Simulation summary

## intermediate along the hydrolytic pathway breaking the Si-O bond of SiH(GeH3)2-OH (cluster model for SiGe) by water, aided by H3PO4, in aqueous medium, 3 further explicit waters, etchant at 1 mol/L, associative path; at this point: adduct
ωB97M-V/SMD//B3LYP-D4 results
Wiberg bond index (WBI) for the Si-O bond to the departing group: 0.31
IAO net charge q(Si) of the central atom: 0.67 e
partial charge on the leaving oxygen from intrinsic atomic orbital analysis: -0.72 e

## TS2 for Si–O bond cleavage in Si(OSiH3)F2-OSiH3 (SiO2 cluster model) by aqueous OH⁻, 6 further explicit waters, etchant at 1 mol/L, associative path; at this point: Si-O forms
ωB97M-V/SMD//B3LYP-D4 results
Wiberg bond index (WBI) for the Si-O bond to the departing group: 0.58
IAO net charge q(Si) of the central atom: 1.91 e
partial charge on the leaving oxygen from intrinsic atomic orbital analysis: -1.00 e
Wiberg bond index of the forming Si–O bond: 0.12

## SiGe cluster model SiH(GeH3)2-OH in the intermediate state of its Si–O bond-breaking reaction with HF in water, 3 further explicit waters, etchant at 1 mol/L, associative path; at this point: adduct
ωB97M-V/SMD//B3LYP-D4 results
Wiberg bond index (WBI) for the Si-O bond to the departing group: 0.64
IAO net charge q(Si) of the central atom: 1.00 e
partial charge on the leaving oxygen from intrinsic atomic orbital analysis: -0.84 e
Wiberg bond order (WBO) of the new silicon–fluorine bond: 0.38